| Crystal | Symmetry | Case | Functional | WF [eV] |
|---|---|---|---|---|
| In3Rh3Ge4(110) slab | No. 229 | - | DFT (r2SCAN) | 4.19 |
| AgBr2 | P4/nmm | (110) surface | r2SCAN+rVV10 | 6.24 |
| Zr3B4N(01-15) slab | No. 166 | - | DFT (r2SCAN) | 3.44 |
| A15 IrMo3(221) slab | - | - | DFT (r2SCAN) | 4.33 |